In3W2Te3Se4 (P-6)
functional: r2SCAN+rVV10
density: 7.00 g/cm³
energy above competing phases: 109 meV/atom
cohesive energy: 3.98 eV/atom